Calculated properties

1. Ti2Pt2GeSi (space group R3m, rhombohedral): LDA (remark: doubtful) average high-frequency dielectric constant 18.62, n_∞ (orientational average) 4.315
2. K2CdSiSe4 (space group I-4, tetragonal): r2SCAN+D3(BJ) (remark: without LO-TO splitting) highest Γ-point phonon frequency 416 cm^-1
3. NaHSeO4 (space group I-4): SevenNet-l3i5 (machine-learned potential) lowest zone-center optical phonon frequency (negative if imaginary) -1226 cm^-1
4. AlSiTe3 (space group P-31m, trigonal): DD-r2SCANH+SOC calculated band-gap energy 1.64 eV
5. PbGe5Si2 (space group Pmm2, orthorhombic): HSE06 (remark: doubtful) calculated band-gap energy 0.40 eV
6. Zr2PtPdAl2 (space group P-6m2, hexagonal), on the lattice of Zr2PtPdGa2: HISS+SOC density of states within about 0.2 eV of the Fermi energy 0.533 states/eV per atom
7. HfIrGe (space group P-6m2, hexagonal): HSE06 (remark: without LO-TO splitting) highest Γ-point phonon frequency 247 cm^-1
8. Nb6MoRh (space group Cmmm, orthorhombic): r2SCAN+SOC V/N 17.0 Å³ per atom
9. MgCd2Zn2O5 (space group R3m): optPBE-vdW V/N 14.1 Å³ per atom
10. ordered Mg0.4Zn0.6Se (space group R3m, rhombohedral): rSCAN (remark: doubtful: it includes the strain energy of another functional's geometry) formation energy from the elements -1.08 eV per atom
11. KNbS3 (space group R-3): r2SCAN+D3(BJ) calculated band-gap energy 1.54 eV
12. HgTeS2 (space group C2/m, monoclinic): rVV10 calculated band-gap energy 0.34 eV
13. Re2CoSn3 (space group Cmmm, orthorhombic), on the lattice of Mn2CoSn3: r2SCAN (remark: doubtful: the cells may be in different spin or electronic states, so their differences needn't come from the stated change) density of states within about 0.2 eV of the Fermi energy 0.727 states/eV per atom
14. Mg3SSe2 (space group P3m1): r2SCAN reciprocal of the direction-averaged inverse hole effective mass 0.856 m_0
15. ZrGe (zirconium monogermanide) (space group Fm-3m, cubic): WC density of states within about 0.2 eV of the Fermi energy 0.258 states/eV per atom, average v_F 4.574 10⁵ m/s
16. Pd3Se2 (space group R32, rhombohedral), at 2.5 GPa: HSEsol density of states within about 0.2 eV of the Fermi energy 0.271 states/eV per atom